Simulation summary

We ran LDA (VWN) on cubic perovskite CsHgF₃ (-2.4% biaxial strain parallel to (111)) and found that its calculated energy gap is 0.42 eV.
When hexagonal MgNi₂Ga [P6₃/mmc, hexagonal] is calculated with HSE06, the calculated energy gap is 0.00 eV.
We ran LDA on tetragonal LiBSe₂ [I4̄2d, tetragonal] (at a pressure of 3 GPa) and found that its calculated energy gap is 1.84 eV.
When Heusler TiFe₂Sn ([001], [110] shear strain component = +1.8%) is calculated with r2SCAN, the calculated energy gap is 0.32 eV.